Computed values

InAl2Sb3 (Cc), self-trapped electron
functional: r2SCAN+rVV10
remark: no self-trapped carrier was found
E_ST: 0.00 eV

Rb2Li14Pb3O14 (Immm), Rb vacancy
functional: r2SCAN with HSE06 band edges
remark: further charges may be stable
zero-phonon transition energy for electron capture by the q = 0 defect: 2.48 eV
reorganization energy for electron capture by the q = 0 defect: 1.05 eV
mean energy of the phonons coupled to electron capture by a center of charge 0: 60 meV
classical barrier for electron capture by multiphonon emission at a center of charge 0: 0.49 eV
luminescence peak if a centre of charge 0 captures an electron radiatively: 1.44 eV
free-to-bound emission linewidth at 300 K (electron capture in charge state 0): 0.65 eV

Ga2TeSe4 (I4/m), (101) surface, ending in Se over Ga, from the bulk band edges
functional: HSE06 hybrid DFT
ionization energy: 6.1 eV

InGaZnO₄ (P2/m), defect pair of a Sn-for-In substitution and an In-site vacancy, ordered alloy
functional: HSE06 hybrid DFT
remark: the host may rearrange around Sn_In–v_In(+1)
(-1/+1) level relative to the valence band maximum: 1.00 eV
(-1/+1) level's depth below the conduction band minimum: 1.98 eV

CsCl-type LaCd (111) (Pm3̄m), terminated by a half layer of Cd, with La beneath
functional: r2SCAN meta-GGA
isotropic surface stress f (tensile positive): 0.9 N/m

Ta₂V₀.₇₅Cr₀.₂₅O₆ (P4₂/mnm), chemically disordered alloy
functional: r2SCAN+U
mean atomic volume: 12 Å3/atom

VOF₃ (010) (P2₁/c), O-terminated, with F and F beneath, from the bulk band edges
functional: HSE06 hybrid DFT
ionization energy: 11.2 eV

Nb₃As (001) (P4₂/n), terminated by 2 Nb, with NbAs beneath
functional: r2SCAN meta-GGA
γ_surf: 2.3 J m-2

bixbyite In2O3 (Ia-3), Hf on In's site next to Zn on In's site
functional: HSE06 hybrid DFT
remark: shallow levels aren't counted
upper limit of the stable charge-state range: 1 e
most negative stable charge state: 0 e

C7H6CuMo2N4O7 (P-1), (102) surface, ending in O (out of OH) over O, O, H (out of OH) and MoC3OH3
functional: r2SCAN+rVV10
magnetic moment within the atomic spheres of the uppermost Cu atoms: 0.64 Bohr magnetons

ilmenite NiTiO₃ (101̄4) (R3̄), O-terminated, with 2 O beneath
functional: r2SCAN+U
filled surface-state position with respect to the VB maximum: 0.17 eV
E_CBM − E_SS (lowest unoccupied surface state): 0.17 eV
isotropic surface stress f (tensile positive): 1.7 N/m

La₂Ti₂O₇ (001) (P2₁), O-terminated, with O, La, O, O and La beneath, from the bulk band edges
functional: r2SCAN meta-GGA
ionization energy: 6.8 eV

NiBi (001) (Cmcm), NiBi-terminated, with NiBi beneath
functional: r2SCAN meta-GGA
isotropic surface stress f (tensile positive): 1.7 N/m

SrB2S4 (P21/c), B vacancy, site 4e at 0.47 0.58 0.57, in the growth that favours it most
functional: r2SCAN with HSE06 band edges
remark: further charges may be stable
defect formation energy with E_F halfway between the VBM and CBM: 0.57 eV

La₃Ga₅TaO₁₄ (101̄1) (P321), terminated by a half layer of O, with Ga beneath and, on the other side, terminated by a half layer of O, with La beneath
functional: r2SCAN meta-GGA
mean surface energy γ: 0.76 J m-2
isotropic part of the mean tensile surface stress: 0.9 N/m

ordered Sr₀.₅Ca₁.₅Sn (011) (Pmc2₁), Ca-terminated, with Sn and Ca beneath, from the bulk band edges
functional: HSE06 hybrid DFT
E_vac − E_CBM: 2.4 eV

brannerite-type MgV₂O₆, vanadium-site vacancy
functional: r2SCAN with HSE06 band edges
number of unpaired electrons in the -3 charge state: 0.00
number of unpaired electrons in the -4 charge state: 1

Cu₂CoB₂O₆ (101̄) (P2₁/c), O-terminated, with 2 Cu and 2 O beneath
functional: r2SCAN+U
change in distance of the outermost O atoms from the slab midplane on relaxation: -0.36 Å

PbTiO₃ (C2/c), Pb self-interstitial
functional: HSE06 hybrid DFT
(+3/+4) level relative to the valence band maximum: 0.53 eV
(+3/+4) level's depth below the conduction band minimum: 3.33 eV
(+2/+3) level relative to the valence band maximum: 0.64 eV
(+2/+3) level's depth below the conduction band minimum: 3.22 eV
(+1/+2) level relative to the valence band maximum: 2.39 eV
(+1/+2) level's depth below the conduction band minimum: 1.46 eV

HfO₂ (Pca2₁), defect pair of an Al-for-Hf substitution and a Si-for-Hf substitution
functional: HSE06 hybrid DFT
metastable (-2/-1) level relative to the valence band maximum: 5.40 eV
metastable (-2/-1) level's depth below the conduction band minimum: 0.69 eV
metastable (-3/-2) level relative to the valence band maximum: 4.97 eV
metastable (-3/-2) level's depth below the conduction band minimum: 1.12 eV

NaGaBr₄ (011) (Pnma), Br-terminated, with Br and Br beneath, from the bulk band edges
functional: HSE06 hybrid DFT
E_vac − E_CBM: 3.0 eV

GeVO4 (I41md), (110) surface, ending in 2 O over GeV
functional: r2SCAN+U
γ_surf: 1.2 J m-2

zinc-blende InP, defect pair of P on the In site and a Sn-for-In substitution
functional: HSE06 hybrid DFT
remark: shallow levels aren't counted
upper limit of the stable charge-state range: 3 e
most negative stable charge state: 1 e

NdAg2Ge2 (I4/mmm), (101) surface, ending in Ag over Ge
functional: r2SCAN meta-GGA
work function: 4.6 eV